Relaxed structures from a DFT study of an As vacancy near the interface of pseudomorphic In0.5Al0.5As on In0.5Ga0.5As(001)

They can include metastable forms and reference structures, such as a clean host or a free molecule. Learned potentials proposed many of the starting structures, and made any amorphous part.

A periodic cell (Al24As95Ga24In48, net moment 1 μB), relaxed in r2SCAN:
191
Lattice="11.8138 0 0 0 11.8138 0 0 0 35.1779" pbc="T T T"
As 4.307 1.484 0.69
As 10.214 1.481 0.695
As 1.601 4.453 0.694
As 7.507 4.454 0.693
As 4.308 7.389 0.695
As 10.215 7.39 0.692
As 1.601 10.36 0.694
As 7.509 10.36 0.694
In 0 0.009 2.17
In 5.905 0.011 2.167
Ga 2.953 2.962 2.157
Ga 8.859 2.962 2.157
In -0.001 5.917 2.169
In 5.907 5.917 2.17
Ga 2.953 8.869 2.158
Ga 8.861 8.869 2.158
As 1.599 1.485 3.632
As 7.506 1.485 3.632
As 4.318 4.426 3.631
As 10.225 4.426 3.631
As 1.6 7.391 3.632
As 7.506 7.392 3.632
As 4.318 10.333 3.631
As 10.225 10.333 3.632
In 0.003 2.951 5.108
In 5.91 2.951 5.107
Ga 2.958 5.903 5.092
Ga 8.865 5.904 5.09
In 0.003 8.858 5.107
In 5.91 8.858 5.109
Ga 2.957 11.81 5.09
Ga 8.864 11.811 5.091
As 4.322 1.459 6.566
As 10.228 1.46 6.569
As 1.605 4.427 6.569
As 7.511 4.428 6.567
As 4.323 7.364 6.57
As 10.229 7.367 6.567
As 1.603 10.334 6.568
As 7.511 10.335 6.569
Ga 2.962 2.936 8.027
Ga 8.867 2.939 8.027
In 0.008 5.894 8.043
In 5.917 5.889 8.047
Ga 2.961 8.845 8.027
Ga 8.869 8.845 8.027
In 0.007 11.798 8.045
In 5.913 11.801 8.044
As 1.609 1.461 9.505
As 7.512 1.464 9.505
As 4.33 4.393 9.507
As 10.232 4.404 9.502
As 1.607 7.369 9.506
As 7.516 7.369 9.506
As 4.324 10.309 9.503
As 10.233 10.307 9.506
In 0.011 2.929 10.976
In 5.917 2.919 10.994
Ga 2.97 5.877 10.958
Ga 8.876 5.882 10.966
In 0.01 8.833 10.986
In 5.918 8.836 10.978
Ga 2.965 11.785 10.966
Ga 8.869 11.787 10.961
As 10.235 1.438 12.432
As 1.615 4.403 12.435
As 7.519 4.409 12.442
As 4.33 7.341 12.434
As 1.612 10.31 12.446
As 7.515 10.312 12.44
As 4.332 1.418 12.455
As 10.237 7.343 12.451
Ga 2.968 2.912 13.894
Ga 8.877 2.915 13.893
In 0.031 5.87 13.919
In 5.931 5.884 13.919
Ga 2.97 8.812 13.897
Ga 8.869 8.827 13.903
In 5.917 11.749 13.942
In 0.006 11.777 13.911
As 1.612 1.437 15.372
As 7.516 1.446 15.365
As 4.329 4.388 15.361
As 10.239 4.39 15.366
As 1.622 7.353 15.39
As 7.517 7.364 15.392
As 4.351 10.216 15.403
As 10.233 10.29 15.373
In 11.807 2.9 16.837
In 5.952 2.956 16.832
Ga 3.018 5.886 16.837
Ga 8.881 5.877 16.837
Ga 2.961 11.713 16.788
Ga 8.865 11.771 16.825
In 0.01 8.82 16.855
In 5.913 8.737 16.961
As 4.369 1.374 18.231
As 10.223 1.42 18.306
As 1.595 4.445 18.301
As 7.529 4.421 18.306
As 10.235 7.348 18.323
As 1.629 10.277 18.318
As 7.504 10.325 18.319
As 4.371 7.188 18.46
Al 2.693 2.62 19.433
Al 8.835 2.903 19.746
In 5.958 -0.001 19.843
In 11.812 5.894 19.842
Al 2.992 8.785 19.781
Al 8.851 8.832 19.767
In 11.803 11.741 19.764
In 5.863 5.554 20.055
As 1.568 1.483 21.235
As 10.16 4.423 21.224
As 7.471 7.364 21.205
As 4.303 10.32 21.226
As 10.177 10.334 21.245
As 7.374 1.647 21.293
As 1.668 7.32 21.284
In 5.551 3.566 22.335
Al 2.998 0.042 22.677
Al 8.791 0.087 22.655
In 11.779 3.007 22.699
Al 8.833 5.952 22.698
In 0.026 8.87 22.703
In 5.925 8.866 22.699
Al 3.034 5.864 22.826
As 4.338 1.678 23.969
As 10.189 1.5 24.137
As 7.418 4.469 24.073
As 1.608 10.403 24.135
As 7.492 10.401 24.137
As 1.554 4.458 24.192
As 4.32 7.44 24.21
As 10.203 7.422 24.151
In 5.873 0.145 25.508
Al 8.793 2.997 25.545
In 11.8 0.041 25.616
Al 2.952 2.968 25.577
In 5.932 5.945 25.645
Al 2.946 8.937 25.621
Al 8.848 8.918 25.597
In 11.775 5.959 25.651
As 4.311 10.443 27.031
As 1.595 1.524 27.067
As 7.485 1.532 27.053
As 4.291 4.455 27.062
As 10.152 4.451 27.054
As 1.597 7.442 27.075
As 7.511 7.454 27.088
As 10.205 10.369 27.076
Al 2.945 0.049 28.529
Al 8.842 0.045 28.514
In 5.89 2.995 28.545
In 11.788 2.999 28.525
Al 2.947 5.943 28.52
Al 8.843 5.947 28.535
In 5.889 8.94 28.521
In 11.804 8.899 28.558
As 4.297 1.506 30.01
As 10.2 1.505 29.993
As 1.588 4.475 29.992
As 7.496 4.475 30.007
As 4.301 7.426 29.982
As 10.205 7.404 30.01
As 1.601 10.385 30.004
As 7.503 10.39 30.002
In 5.899 0.034 31.484
In 11.803 0.035 31.474
Al 2.939 2.989 31.456
Al 8.851 2.985 31.458
In 11.809 5.936 31.484
In 5.893 5.951 31.471
Al 2.948 8.891 31.457
Al 8.85 8.893 31.458
As 1.597 1.512 32.937
As 7.507 1.513 32.94
As 10.208 4.445 32.939
As 4.297 4.454 32.931
As 1.602 7.418 32.938
As 7.505 7.419 32.937
As 4.302 10.352 32.938
As 10.208 10.355 32.935
Al 2.948 0.021 34.394
Al 8.856 0.021 34.396
In 5.899 2.98 34.41
In 11.808 2.974 34.417
Al 2.949 5.929 34.397
Al 8.855 5.928 34.394
In 5.902 8.882 34.417
In 11.809 8.883 34.413

A periodic cell (Al24As95Ga24In48, net moment 1 μB), relaxed in r2SCAN:
191
Lattice="11.8138 0 0 0 11.8138 0 0 0 35.1779" pbc="T T T"
As 4.307 1.481 0.688
As 10.213 1.477 0.692
As 7.506 4.449 0.69
As 1.601 4.452 0.691
As 4.306 7.385 0.692
As 10.214 7.386 0.69
As 1.6 10.357 0.691
As 7.508 10.358 0.692
In 5.905 0.007 2.169
In 11.812 0.006 2.171
Ga 2.953 2.96 2.157
Ga 8.858 2.958 2.158
In 5.905 5.912 2.171
In 11.812 5.913 2.171
Ga 2.952 8.865 2.159
Ga 8.86 8.866 2.158
As 1.599 1.482 3.631
As 7.505 1.482 3.633
As 4.317 4.422 3.632
As 10.224 4.422 3.631
As 1.599 7.388 3.634
As 7.505 7.388 3.631
As 4.318 10.328 3.631
As 10.224 10.329 3.632
In 0.003 2.947 5.112
In 5.909 2.947 5.112
Ga 2.957 5.899 5.096
Ga 8.863 5.9 5.093
In 0.003 8.854 5.111
In 5.909 8.852 5.113
Ga 2.956 11.806 5.093
Ga 8.864 11.807 5.095
As 4.321 1.453 6.568
As 10.229 1.454 6.572
As 1.604 4.422 6.573
As 7.509 4.424 6.571
As 4.322 7.359 6.574
As 10.227 7.362 6.569
As 1.603 10.331 6.571
As 7.51 10.33 6.572
Ga 2.963 2.93 8.033
Ga 8.867 2.935 8.032
In 0.006 5.889 8.049
Ga 2.96 8.841 8.033
Ga 8.868 8.84 8.033
In 5.913 11.795 8.05
In 5.913 5.883 8.057
In 0.007 11.794 8.054
As 1.609 1.456 9.512
As 7.513 1.459 9.508
As 4.328 4.385 9.516
As 10.232 4.398 9.508
As 1.605 7.365 9.51
As 7.516 7.365 9.511
As 4.324 10.303 9.509
As 10.233 10.301 9.513
In 0.012 2.926 10.986
In 5.921 2.912 11.004
Ga 2.962 5.87 10.966
Ga 8.874 5.876 10.974
In 0.011 8.828 10.996
In 5.917 8.829 10.987
Ga 2.966 11.779 10.976
Ga 8.869 11.784 10.97
As 10.235 1.436 12.442
As 4.329 7.328 12.438
As 7.514 10.309 12.446
As 4.332 1.416 12.464
As 1.606 4.404 12.45
As 7.523 4.401 12.452
As 10.238 7.335 12.458
As 1.616 10.302 12.456
Ga 2.971 2.917 13.905
Ga 8.887 2.917 13.913
In 0.014 5.861 13.947
In 5.918 5.863 13.927
Ga 2.974 8.798 13.908
Ga 8.868 8.82 13.906
In 0.014 11.779 13.918
In 5.914 11.743 13.953
As 1.616 1.443 15.375
As 7.513 1.449 15.371
As 4.324 4.382 15.387
As 10.242 4.375 15.416
As 1.627 7.334 15.405
As 7.511 7.346 15.385
As 4.344 10.212 15.411
As 10.239 10.285 15.369
In 0.017 8.814 16.85
Ga 2.971 11.739 16.799
Ga 8.874 11.773 16.811
In 0.061 2.917 16.89
In 5.934 2.925 16.859
Ga 2.989 5.856 16.884
Ga 8.854 5.867 16.854
In 5.909 8.722 16.945
As 4.338 1.382 18.259
As 10.231 1.43 18.286
As 7.472 4.431 18.348
As 10.239 7.333 18.312
As 1.62 10.297 18.303
As 7.526 10.294 18.287
As 1.691 4.369 18.395
As 4.359 7.199 18.473
Al 8.848 2.909 19.719
Al 3.062 2.805 19.807
In 0 5.83 19.778
Al 3.003 8.839 19.759
Al 8.866 8.825 19.751
In 0.001 11.773 19.757
In 5.955 11.781 19.757
In 5.841 5.62 20.117
As 1.573 1.459 21.222
As 7.425 1.563 21.218
As 10.159 4.418 21.217
As 1.56 7.417 21.207
As 7.502 7.385 21.218
As 4.3 10.35 21.224
As 10.157 10.36 21.212
In 5.557 3.334 22.094
In 11.78 2.965 22.648
Al 2.956 0.044 22.687
Al 8.804 0.072 22.663
Al 8.815 5.918 22.701
In 5.938 8.905 22.659
In 11.762 8.925 22.707
Al 2.707 6.247 22.978
As 4.335 1.674 23.953
As 7.359 4.384 23.982
As 10.191 1.504 24.136
As 1.57 4.457 24.134
As 10.187 7.403 24.148
As 1.592 10.386 24.148
As 7.492 10.403 24.146
As 4.358 7.476 24.222
In 5.877 0.16 25.502
Al 8.774 3.007 25.512
In 11.795 0.044 25.617
Al 2.983 2.988 25.562
In 5.949 5.872 25.6
In 11.78 5.962 25.645
Al 2.94 8.95 25.641
Al 8.841 8.904 25.596
As 1.601 1.542 27.041
As 7.492 1.539 27.047
As 10.157 4.442 27.03
As 4.319 10.453 27.029
As 4.293 4.459 27.066
As 1.597 7.439 27.078
As 7.491 7.427 27.057
As 10.198 10.364 27.07
Al 8.839 0.042 28.508
Al 2.942 0.061 28.516
In 5.894 2.989 28.544
In 11.788 2.996 28.515
Al 2.946 5.943 28.526
Al 8.845 5.945 28.514
In 5.889 8.926 28.507
In 11.797 8.901 28.557
As 4.295 1.505 30.005
As 10.2 1.501 29.985
As 1.584 4.471 29.988
As 7.502 4.475 29.996
As 4.301 7.425 29.98
As 10.2 7.399 29.999
As 1.601 10.39 29.991
As 7.499 10.381 29.989
In 5.897 0.027 31.477
In 11.802 0.034 31.472
Al 2.938 2.987 31.455
Al 8.853 2.983 31.451
In 5.898 5.949 31.468
In 11.804 5.933 31.48
Al 2.946 8.894 31.451
Al 8.848 8.889 31.451
As 1.596 1.51 32.934
As 7.506 1.509 32.93
As 10.207 4.441 32.935
As 4.299 4.452 32.925
As 1.6 7.418 32.929
As 7.505 7.418 32.934
As 4.3 10.35 32.935
As 10.207 10.351 32.928
Al 2.947 0.018 34.393
Al 8.855 0.018 34.391
In 5.899 2.976 34.407
In 11.807 2.971 34.418
Al 2.948 5.928 34.391
Al 8.855 5.924 34.393
In 5.901 8.879 34.417
In 11.808 8.88 34.412

A periodic cell (Al24As95Ga24In48, charge +1), relaxed in r2SCAN:
191
Lattice="11.8138 0 0 0 11.8138 0 0 0 35.1779" pbc="T T T"
As 4.313 1.484 0.692
As 10.218 1.481 0.697
As 1.607 4.456 0.694
As 7.513 4.454 0.696
As 4.312 7.389 0.698
As 10.219 7.389 0.694
As 1.606 10.361 0.696
As 7.514 10.361 0.695
In 0.002 0.007 2.173
In 5.908 0.009 2.171
Ga 2.956 2.962 2.159
Ga 8.862 2.961 2.161
In 0.002 5.915 2.173
In 5.908 5.914 2.174
Ga 2.956 8.869 2.162
Ga 8.863 8.868 2.16
As 1.601 1.485 3.632
As 7.507 1.484 3.634
As 4.318 4.425 3.633
As 10.225 4.425 3.634
As 1.6 7.391 3.634
As 7.507 7.391 3.633
As 4.319 10.332 3.634
As 10.225 10.332 3.633
In 0.002 2.947 5.108
In 5.908 2.948 5.108
Ga 2.956 5.901 5.093
Ga 8.862 5.902 5.092
In 0.001 8.855 5.107
In 5.908 8.853 5.11
Ga 2.955 11.808 5.091
Ga 8.863 11.808 5.092
As 4.318 1.458 6.567
As 10.226 1.457 6.57
As 1.601 4.424 6.569
As 7.506 4.425 6.569
As 4.319 7.362 6.572
As 10.224 7.365 6.567
As 1.6 10.332 6.568
As 7.508 10.331 6.569
Ga 2.956 2.932 8.025
Ga 8.862 2.935 8.025
In 0.001 5.888 8.039
In 5.908 5.884 8.049
Ga 2.954 8.841 8.025
Ga 8.863 8.841 8.026
In 0.001 11.793 8.044
In 5.908 11.795 8.039
As 1.602 1.456 9.506
As 7.506 1.457 9.503
As 4.318 4.389 9.511
As 10.225 4.4 9.501
As 1.598 7.364 9.504
As 7.509 7.365 9.506
As 4.317 10.306 9.501
As 10.225 10.303 9.509
In 0.001 2.924 10.97
In 5.909 2.91 10.986
Ga 2.952 5.872 10.956
Ga 8.867 5.876 10.961
In 0 8.824 10.981
In 5.909 8.831 10.971
Ga 2.957 11.779 10.96
Ga 8.858 11.781 10.959
As 10.222 1.437 12.432
As 1.593 4.4 12.441
As 7.508 4.4 12.438
As 4.318 7.336 12.428
As 1.604 10.302 12.442
As 7.504 10.305 12.442
As 4.324 1.412 12.455
As 10.225 7.337 12.452
Ga 2.958 2.91 13.88
Ga 8.861 2.909 13.889
In 0.002 5.861 13.927
In 5.913 5.873 13.903
Ga 2.958 8.801 13.886
Ga 8.855 8.817 13.898
In 5.903 11.739 13.94
In 11.808 11.769 13.895
As 1.603 1.432 15.356
As 7.502 1.44 15.367
As 4.315 4.383 15.358
As 10.198 4.389 15.387
As 1.612 7.341 15.388
As 7.496 7.346 15.386
As 4.339 10.197 15.404
As 10.222 10.283 15.365
In 11.801 2.896 16.811
In 5.939 2.955 16.822
Ga 3.006 5.879 16.831
In 11.812 8.811 16.836
Ga 2.947 11.708 16.763
Ga 8.855 11.76 16.808
Ga 8.828 5.869 16.858
In 5.897 8.71 16.955
As 4.355 1.365 18.212
As 10.222 1.417 18.281
As 1.586 4.434 18.296
As 10.214 7.343 18.308
As 1.616 10.278 18.297
As 7.497 10.3 18.301
As 7.458 4.421 18.362
As 4.357 7.162 18.485
Al 2.681 2.602 19.414
Al 8.85 2.901 19.711
In 11.794 11.738 19.742
In 11.768 5.859 19.802
Al 3 8.816 19.751
Al 8.827 8.807 19.755
In 5.939 11.783 19.793
In 5.781 5.517 20.151
As 1.562 1.47 21.224
As 7.459 1.544 21.227
As 10.142 4.415 21.224
As 7.453 7.333 21.208
As 1.568 7.404 21.21
As 4.299 10.326 21.223
As 10.157 10.332 21.218
In 5.794 3.348 22.324
Al 2.996 0.047 22.669
Al 8.83 0.054 22.676
In 11.771 2.994 22.667
Al 8.844 5.957 22.706
In 5.949 8.894 22.671
In 11.793 8.932 22.718
Al 2.721 6.241 22.984
As 4.355 1.682 23.954
As 10.212 1.496 24.143
As 1.583 4.457 24.141
As 7.464 4.46 24.096
As 1.618 10.412 24.14
As 7.503 10.397 24.147
As 10.214 7.422 24.157
As 4.363 7.478 24.229
In 5.895 0.155 25.517
In 0.004 0.045 25.637
Al 2.996 2.994 25.575
Al 8.832 2.991 25.567
Al 8.857 8.912 25.61
Al 2.954 8.963 25.645
In 5.943 5.91 25.659
In 11.796 5.968 25.661
As 1.622 1.548 27.049
As 4.334 10.457 27.036
As 7.504 1.537 27.059
As 10.191 4.449 27.059
As 4.302 4.456 27.081
As 7.513 7.446 27.081
As 1.612 7.451 27.08
As 10.215 10.368 27.078
Al 8.855 0.043 28.523
Al 2.959 0.065 28.529
In 0.004 2.998 28.545
Al 2.956 5.953 28.537
Al 8.861 5.95 28.535
In 5.903 8.94 28.532
In 5.91 2.991 28.566
In 11.811 8.904 28.574
As 4.308 1.507 30.016
As 10.216 1.504 29.992
As 1.604 4.482 30.002
As 7.515 4.481 30.006
As 4.313 7.431 29.987
As 10.215 7.404 30.012
As 1.614 10.396 29.997
As 7.514 10.392 30.004
In 0 0.036 31.486
In 5.909 0.032 31.496
Al 2.953 2.992 31.468
Al 8.866 2.986 31.462
In 0.002 5.937 31.498
In 5.907 5.953 31.481
Al 2.957 8.899 31.46
Al 8.86 8.893 31.465
As 1.606 1.516 32.939
As 7.518 1.516 32.939
As 10.216 4.444 32.942
As 4.31 4.456 32.934
As 1.611 7.425 32.937
As 7.514 7.423 32.94
As 4.309 10.353 32.942
As 10.217 10.354 32.936
Al 2.954 0.022 34.399
Al 8.863 0.021 34.399
In 0.001 2.973 34.426
In 5.908 2.979 34.418
Al 2.956 5.932 34.399
Al 8.861 5.927 34.4
In 0.002 8.882 34.422
In 5.908 8.881 34.426

A periodic cell (Al24As95Ga24In48, charge +3), relaxed in r2SCAN:
191
Lattice="11.8138 0 0 0 11.8138 0 0 0 35.1779" pbc="T T T"
As 4.311 1.496 0.686
As 10.216 1.493 0.691
As 1.601 4.453 0.688
As 7.506 4.452 0.69
As 4.309 7.401 0.691
As 10.217 7.401 0.688
As 1.6 10.358 0.689
As 7.508 10.359 0.689
In 5.901 0.014 2.16
In 11.808 0.013 2.162
Ga 2.95 2.968 2.16
Ga 8.856 2.966 2.162
In 5.901 5.92 2.162
In 11.807 5.92 2.161
Ga 2.949 8.874 2.163
Ga 8.856 8.874 2.161
As 1.599 1.477 3.625
As 7.506 1.476 3.627
As 4.318 4.431 3.627
As 10.225 4.43 3.627
As 1.6 7.383 3.627
As 7.506 7.384 3.626
As 4.319 10.337 3.627
As 10.225 10.337 3.627
In 5.903 2.948 5.104
In 11.811 2.947 5.105
Ga 2.953 5.902 5.103
Ga 8.858 5.902 5.102
In 5.903 8.854 5.106
In 11.81 8.855 5.104
Ga 2.952 11.809 5.101
Ga 8.86 11.809 5.102
As 4.322 1.456 6.563
As 10.23 1.455 6.567
As 1.605 4.41 6.564
As 7.509 4.411 6.564
As 4.323 7.36 6.568
As 10.229 7.364 6.564
As 1.603 10.318 6.564
As 7.511 10.317 6.564
Ga 2.957 2.926 8.044
Ga 8.862 2.929 8.043
In 0.001 5.881 8.044
Ga 2.955 8.835 8.043
Ga 8.865 8.836 8.044
In 5.907 11.788 8.044
In 5.907 5.877 8.053
In 0 11.786 8.051
As 1.609 1.438 9.505
As 7.512 1.438 9.501
As 4.326 4.381 9.511
As 10.232 4.392 9.501
As 1.604 7.347 9.502
As 7.516 7.346 9.503
As 4.325 10.298 9.501
As 10.233 10.295 9.509
In 0.004 2.911 10.982
In 5.912 2.897 10.998
Ga 2.957 5.86 10.978
Ga 8.871 5.865 10.983
In 0.003 8.812 10.995
In 5.912 8.818 10.983
Ga 2.962 11.767 10.984
Ga 8.862 11.77 10.982
As 10.23 1.425 12.435
As 1.6 4.382 12.442
As 7.514 4.382 12.438
As 4.325 7.324 12.431
As 1.611 10.282 12.445
As 7.51 10.285 12.443
As 4.333 1.399 12.459
As 10.233 7.324 12.455
Ga 2.963 2.896 13.902
Ga 8.867 2.897 13.91
In 0.007 5.845 13.944
In 5.918 5.856 13.919
Ga 2.964 8.787 13.91
Ga 8.86 8.802 13.92
In -0.001 11.754 13.911
In 5.908 11.722 13.956
As 1.607 1.416 15.359
As 7.508 1.424 15.368
As 4.32 4.37 15.363
As 10.203 4.377 15.391
As 1.618 7.324 15.392
As 7.5 7.329 15.39
As 4.347 10.184 15.411
As 10.228 10.27 15.369
In 5.946 2.94 16.835
In 11.806 2.883 16.825
In 0.003 8.796 16.85
Ga 2.952 11.696 16.779
Ga 8.86 11.747 16.824
Ga 3.013 5.866 16.851
Ga 8.831 5.855 16.878
In 5.901 8.693 16.972
As 4.361 1.354 18.215
As 10.224 1.407 18.284
As 1.588 4.421 18.299
As 10.217 7.33 18.312
As 1.617 10.268 18.299
As 7.5 10.288 18.303
As 7.457 4.412 18.366
As 4.364 7.148 18.493
Al 2.686 2.591 19.422
Al 8.852 2.894 19.719
In 11.773 5.849 19.813
Al 3.003 8.807 19.756
Al 8.829 8.795 19.763
In 11.797 11.729 19.753
In 5.942 11.771 19.803
In 5.779 5.499 20.172
As 1.561 1.464 21.227
As 7.462 1.534 21.227
As 10.142 4.409 21.224
As 7.45 7.325 21.208
As 1.568 7.4 21.21
As 4.299 10.318 21.223
As 10.157 10.324 21.219
In 5.803 3.332 22.338
Al 2.996 0.04 22.671
Al 8.833 0.048 22.679
In 11.77 2.99 22.672
Al 8.843 5.953 22.707
In 5.951 8.888 22.674
In 11.794 8.927 22.72
Al 2.719 6.239 22.986
As 4.351 1.68 23.954
As 10.21 1.494 24.143
As 1.581 4.456 24.14
As 7.464 4.461 24.099
As 1.616 10.409 24.139
As 7.503 10.394 24.147
As 10.212 7.42 24.155
As 4.361 7.477 24.227
In 5.895 0.154 25.511
In 0.003 0.044 25.632
Al 2.994 2.996 25.572
Al 8.831 2.99 25.567
Al 8.857 8.911 25.608
Al 2.952 8.963 25.643
In 5.941 5.912 25.656
In 11.795 5.967 25.656
As 1.618 1.549 27.046
As 4.33 10.462 27.032
As 7.5 1.538 27.057
As 4.298 4.462 27.078
As 10.187 4.453 27.056
As 7.51 7.448 27.08
As 1.607 7.453 27.077
As 10.212 10.373 27.075
Al 8.851 0.047 28.518
Al 2.954 0.069 28.523
In 0.001 3.002 28.532
Al 2.952 5.957 28.532
Al 8.858 5.953 28.53
In 5.899 8.945 28.52
In 5.906 2.995 28.553
In 11.808 8.908 28.561
As 4.303 1.518 30.01
As 10.211 1.514 29.987
As 1.597 4.485 29.997
As 7.508 4.483 30.002
As 4.308 7.441 29.981
As 10.209 7.415 30.006
As 1.608 10.4 29.992
As 7.508 10.395 29.999
In 5.902 0.04 31.479
In 11.808 0.043 31.468
Al 2.946 2.999 31.461
Al 8.859 2.993 31.456
In 11.809 5.945 31.481
In 5.901 5.96 31.463
Al 2.95 8.906 31.454
Al 8.853 8.901 31.458
As 1.599 1.517 32.933
As 7.51 1.518 32.933
As 4.305 4.469 32.927
As 10.211 4.457 32.936
As 1.604 7.427 32.931
As 7.507 7.425 32.934
As 4.304 10.366 32.936
As 10.212 10.367 32.929
Al 2.947 0.03 34.395
Al 8.856 0.029 34.395
In 5.9 2.987 34.4
In 11.807 2.981 34.408
Al 2.948 5.939 34.395
Al 8.854 5.935 34.395
In 5.9 8.889 34.407
In 11.808 8.89 34.403

A periodic cell (Al24As95Ga24In48, charge -1), relaxed in r2SCAN:
191
Lattice="11.8138 0 0 0 11.8138 0 0 0 35.1779" pbc="T T T"
As 4.317 1.487 0.695
As 10.225 1.486 0.697
As 1.611 4.455 0.695
As 7.518 4.458 0.696
As 4.319 7.393 0.698
As 10.223 7.392 0.695
As 1.611 10.364 0.695
As 7.517 10.362 0.695
In 0.003 0.008 2.173
In 5.909 0.008 2.171
Ga 2.957 2.963 2.161
Ga 8.864 2.964 2.16
In 0.002 5.914 2.172
In 5.91 5.915 2.174
Ga 2.958 8.871 2.161
Ga 8.864 8.87 2.161
As 1.597 1.487 3.635
As 7.505 1.487 3.632
As 4.317 4.428 3.635
As 10.223 4.428 3.636
As 1.598 7.395 3.632
As 7.505 7.395 3.636
As 4.317 10.334 3.636
As 10.224 10.335 3.635
In 5.904 2.948 5.113
In 11.809 2.948 5.116
Ga 2.95 5.904 5.096
Ga 8.856 5.904 5.098
In 5.902 8.854 5.118
In 11.811 8.856 5.114
Ga 2.95 11.81 5.097
Ga 8.858 11.811 5.096
As 4.311 1.459 6.569
As 10.216 1.459 6.575
As 1.591 4.431 6.569
As 7.497 4.429 6.573
As 4.308 7.364 6.576
As 10.218 7.367 6.57
As 1.592 10.336 6.573
As 7.499 10.338 6.57
Ga 2.945 2.936 8.03
Ga 8.85 2.938 8.038
Ga 2.943 8.844 8.039
Ga 8.852 8.845 8.032
In 5.891 5.882 8.06
In 11.803 5.89 8.053
In 5.897 11.797 8.054
In 11.804 11.795 8.058
As 1.59 1.466 9.505
As 7.488 1.465 9.511
As 4.297 4.388 9.516
As 10.21 4.403 9.509
As 1.583 7.369 9.512
As 7.492 7.371 9.501
As 4.305 10.309 9.509
As 10.21 10.305 9.512
In 5.884 2.913 11.008
In 11.805 2.928 10.989
Ga 2.932 5.87 10.978
Ga 8.841 5.882 10.971
In 5.894 8.828 10.989
In 11.795 8.826 11
Ga 2.941 11.79 10.974
Ga 8.842 11.785 10.974
As 10.209 1.44 12.433
As 7.477 4.415 12.441
As 4.305 7.328 12.432
As 1.583 10.317 12.438
As 7.487 10.307 12.446
As 4.299 1.418 12.47
As 1.568 4.408 12.462
As 10.194 7.342 12.451
Ga 2.937 2.919 13.925
Ga 8.838 2.918 13.891
In 5.887 5.871 13.948
Ga 2.939 8.808 13.882
Ga 8.835 8.822 13.926
In 11.792 11.777 13.922
In 11.76 5.857 13.952
In 5.878 11.732 13.959
As 7.511 1.42 15.348
As 1.552 7.379 15.35
As 1.57 1.435 15.379
As 4.292 4.388 15.392
As 10.136 4.39 15.403
As 7.477 7.359 15.41
As 4.315 10.188 15.399
As 10.204 10.291 15.383
In 5.951 2.905 16.822
In 11.745 2.898 16.836
Ga 2.91 5.923 16.813
Ga 2.936 11.701 16.787
Ga 8.783 5.875 16.925
In 11.785 8.822 16.88
Ga 8.843 11.759 16.859
In 5.892 8.742 16.989
As 4.332 1.345 18.171
As 1.528 4.429 18.218
As 10.176 1.439 18.334
As 1.591 10.291 18.326
As 7.379 4.427 18.405
As 4.291 7.204 18.425
As 10.201 7.352 18.352
As 7.495 10.313 18.36
Al 3.108 3.016 19.484
In 0.05 0.037 19.786
In 5.922 0.038 19.813
Al 8.79 2.938 19.778
In 5.103 5.006 19.833
In 0.016 5.878 19.805
Al 2.972 8.806 19.78
Al 8.796 8.782 19.845
As 7.33 7.181 21.048
As 1.738 1.615 21.121
As 10.187 4.422 21.227
As 4.32 10.319 21.227
As 10.204 10.366 21.221
As 7.332 1.671 21.325
As 1.704 7.289 21.284
Al 3.004 0.083 22.622
In 0.062 2.992 22.628
In 5.58 3.542 22.603
Al 8.807 5.988 22.616
In 6.016 8.814 22.595
Al 8.818 0.101 22.657
In 0.045 8.878 22.681
Al 3.175 5.904 22.829
As 10.251 1.526 24.11
As 4.339 1.618 24.052
As 1.65 4.462 24.142
As 7.537 4.497 24.145
As 10.218 7.415 24.113
As 1.642 10.416 24.105
As 7.522 10.38 24.108
As 4.401 7.492 24.222
In 5.931 0.104 25.519
In 0.018 0.042 25.587
Al 2.973 2.97 25.602
Al 8.888 3.007 25.569
In 0.024 5.967 25.582
Al 8.889 8.918 25.573
Al 2.983 8.959 25.605
In 5.984 5.962 25.651
As 7.539 1.53 27.047
As 1.611 1.519 27.079
As 4.33 4.466 27.065
As 10.242 4.473 27.059
As 1.631 7.449 27.054
As 7.561 7.468 27.099
As 4.344 10.441 27.05
As 10.238 10.375 27.065
Al 8.878 0.045 28.512
Al 2.975 0.055 28.532
In 0.017 3.002 28.541
In 5.932 2.993 28.527
Al 2.978 5.952 28.511
Al 8.897 5.955 28.527
In 0.022 8.9 28.536
In 5.923 8.937 28.526
As 4.33 1.517 30.009
As 10.228 1.508 30
As 1.628 4.483 30.001
As 7.536 4.477 29.996
As 4.327 7.428 29.987
As 10.241 7.416 30.014
As 1.626 10.384 30.002
As 7.533 10.395 30.007
In 0.014 0.033 31.472
In 5.923 0.037 31.481
Al 2.972 2.995 31.459
Al 8.875 2.987 31.458
In 0.022 5.938 31.482
In 5.923 5.946 31.46
Al 2.97 8.894 31.457
Al 8.876 8.897 31.459
As 1.619 1.516 32.935
As 7.526 1.518 32.944
As 4.325 4.46 32.937
As 10.229 4.45 32.94
As 1.623 7.422 32.943
As 7.524 7.42 32.935
As 4.321 10.358 32.94
As 10.228 10.36 32.941
Al 2.963 0.023 34.394
Al 8.87 0.023 34.398
In 0.01 2.973 34.414
In 5.915 2.979 34.415
Al 2.966 5.931 34.399
Al 8.87 5.929 34.394
In 0.009 8.882 34.415
In 5.917 8.88 34.414
